Simulation summary

- tetragonal AgRh2Sc3 (P4/mmm, #123): DFT-r2SCAN shear modulus 44.9 GPa, Young's modulus 120 GPa, Poisson ratio 0.33, density 7.02 g/cm³, hydrostatic bulk modulus 119 GPa, universal anisotropy index 0.09
- monoclinic RbInF4·2H2O (C2/c, #15): DFT-r2SCAN calculated band gap 5.8 eV